Computed values

Calculations on F8Na2U (I4/mmm) ((001) plane strained biaxially by +3.6%, remaining dimensions unchanged) with DD-r2SCANH yield a computed Eg^dir of 8.479 eV.